## monoclinic Y2O3, +3.38% shear strain between [100] and [010]
r2SCAN results
average nearest-neighbour interatomic distance: 2.230 Å
min. Y–1NN distance: 2.186 Å
distance from Y to its farthest first-shell neighbor: 2.712 Å

## eta-AuSn4 in Ccce, -0.8% uniaxial strain along [100]
r2SCAN results
distance from Sn to its farthest first-shell neighbor: 3.066 Å
avg. transverse strain ε_T: 0.256 %

## C11b MoGe2, +4.5% shear strain between [001] and [100]
PBEsol results
mean density of states in a window of roughly ±0.2 eV centred on E_F: 0.243 states/eV per atom
mean magnitude of the group velocity on the Fermi surface: 4.048 10⁵ m/s
strain energy: 14.54 meV atom⁻¹
shear stress: 6.998 GPa

## Li2TlGaTe4 in I-4, +1% uniaxial strain along [001]
PBEsol+D3(BJ) results
strain energy: 0.167 meV atom⁻¹
uniaxial stress σ (positive in tension): 0.192 GPa